Computed values

Bi2CuO6 (I4/m, no. 87) by DFT-r2SCAN (remark: the magnetic order is undecided) -> magnetic moment 0.00 Bohr magnetons per atom
SnNb2O6 (C2/c, no. 15) by DFT-r2SCAN -> theoretical density 5.67 g/cm^3, ΔE vs. competing phases -28 meV/atom, cohesion energy 6.27 eV per atom
Ag4PbMg13In2Te20 (P1, no. 1), (001) slab by r2SCAN+rVV10 (remark: perhaps lowered by a distortion) -> γ_surf 0.50 J m-2
K2Pt (I4/mcm, no. 140) by DFT-r2SCAN (remark: the magnetic order is undecided) -> magnetic moment 0.08 Bohr magnetons per atom
RaSc8As4Se6 (P2/m) by DFT-r2SCAN -> surface energy of the most stable facet and termination 0.48 J m-2, electron work function for the energetically most favorable surface orientation and termination 1.10 eV
Li2Cu2SiTe3Se (Pnma, no. 62) by DFT-HSE06 -> calculated band gap Eg 1.55 eV
CaAlCrO4 (Pnma, no. 62) by DFT-r2SCAN -> theoretical density 4.43 g/cm^3, ΔE vs. competing phases 21 meV/atom, cohesion energy 5.94 eV per atom
PbZn11S12 (C2, no. 5) by r2SCAN+rVV10 -> ΔHf -0.92 eV per atom
Li3Zn4NbS8 (P-4, no. 81), (001) slab by DFT-r2SCAN -> γ_surf 0.49 J m-2
Ca5H2Si2O8 (P21/c) by DFT-HSE06 -> calculated band gap Eg 5.90 eV
Ag4SnGe3P4H12I8Br4 (P1, no. 1) by HSE06 with spin-orbit coupling where it matters, averaged at 300 K, over all directions -> average effective mass of holes with the HSE06 hybrid functional 0.38 m_0
gamma′-NbCo3 by DFT-r2SCAN -> volume 11.9 Å³/atom
BiAuO2 (C2/c), (20-1) surface by DFT-r2SCAN (remark: perhaps lowered by a distortion) -> γ_surf 0.40 J m-2
FeB-type NdPt by DFT-r2SCAN (remark: 4f moments left out) -> magnetic moment 0.00 Bohr magnetons per atom
Pt2PbTe (R3m, no. 160) by DFT-r2SCAN -> theoretical density 12.62 g/cm^3, cohesion energy 4.35 eV per atom, density of states at the Fermi level 0.526 per eV per atom
CoGa7Sb8 (F-43m, no. 216) by r2SCAN+rVV10 -> shear modulus 28 GPa, Young's modulus (Y) 71 GPa
Ba35GdGe16O4 (P4/m, no. 83) by DFT-r2SCAN -> ΔHf -0.92 eV per atom
Ni12Cu4Zn6PbBi2 (P4/mmm, no. 123) by DFT-r2SCAN -> ΔHf -0.08 eV per atom
SmAgTe2 (P3m1, no. 156) by r2SCAN+rVV10 (remark: 4f levels left out) -> calculated band gap Eg 1.21 eV
TiTaN2 (P6_3/mmc, no. 194) by DFT-r2SCAN -> ΔHf -1.58 eV per atom
RhPt2SnBi2 (P-3m1, no. 164) by r2SCAN+rVV10 -> shear modulus 40 GPa, Young's modulus (Y) 108 GPa
LiZnBe2AlS5 (Cmc2_1, no. 36) by r2SCAN+rVV10 -> magnetic moment 0.00 Bohr magnetons per atom
Ca2ScSbN4 (P2/c, no. 13) by r2SCAN+rVV10 -> magnetic moment 0.00 Bohr magnetons per atom
Sc35GeN32 (P3m1, no. 156) by DFT-r2SCAN (remark: the magnetic order is undecided) -> magnetic moment 0.01 Bohr magnetons per atom
InGeSiAs (Cc, no. 9) by DFT-r2SCAN -> ΔHf -0.09 eV per atom
LuSc2WRu4 (I4/mmm, no. 139) by DFT-r2SCAN -> ΔHf -0.45 eV per atom
Sc2O (P-3m1), (01-11) surface by r2SCAN+rVV10 -> E_vac − EF 3.27 eV
alpha-VTeO4 (P2_1/c, no. 14) by r2SCAN+U+rVV10 (remark: the magnetic order is undecided) -> magnetic moment 0.17 Bohr magnetons per atom
LiRhSiO4 (Pnma, no. 62), (101) slab by DFT-r2SCAN -> γ_surf 1.44 J m-2
Mg3Ga2Te4O18 (R32, no. 155), (10-14) slab by DFT-r2SCAN (remark: may be polar) -> γ_surf 1.23 J m-2
LaY5W4Sb2O24 (P2, no. 3), (21-1) slab by DFT-PBEsol -> γ_surf 0.68 J m-2
Tm2Te3 (Fddd, no. 70) by DFT-HSE06 (remark: 4f levels left out) -> calculated smallest direct gap 1.21 eV, calculated band gap including spin-orbit coupling 0.89 eV